First-principles data

DFT (PBEsol) gives the (10-10) surface of Mg3Y3Pt2Al (P-62m) (6.4 Å film) a surface energy σ of 1.30 J/m2.
DFT (PBEsol) gives a C dopant on a N site (site 7 of 8) in Ti5Cr3N8 (P4mm, no. 99) (x_C = 6.25%) an a-axis length of 2.944 angstrom, a cell parameter along the c axis of 16.60 angstrom, a mean distance between the dopant and its 6 nearest neighbours of 2.049 angstrom and a change in cell volume per atom of -0.089 %.
hybrid DFT (HSE06) predicts that the (010) surface of NbP2 (C2/m) (9.7 Å film) (remark: doubtful) has a vacuum work function of 4.57 eV.
DFT (r2SCAN) gives a neutral P vacancy (next to 1 Al and 3 In) in In3Al2P3Sb2 (Cm) (30-atom cell) an avg. 1NN radial relaxation around the defect (+ outward, − inward) of -0.262 angstrom and a greatest distance moved by any host atom of 0.357 angstrom.
DFT (r2SCAN) gives Ga12Al6O2N13As3 (Cm, no. 8) (near pair) a D(E) averaged from about 0.4 eV below to about 0.4 eV above E_F of 0.076 states/eV per atom.
r2SCAN+D3(BJ)-ATM gives the (001) facet of KAuS3 (C2/c, no. 15) (slab thickness = 3.4 Å) a CBM depth below vacuum of 2.70 eV.
HISS gives the (100) facet of Fe5Ir (Cmmm, no. 65) (slab thickness = 4.0 Å) (remark: doubtful) a vacuum work function of 4.60 eV.
DFT (PBEsol) predicts that the (11-20) facet of MnHgTe2 (R-3m, no. 166) (slab thickness = 7.6 Å) has a magnetization M of 0.76 μ_B/atom.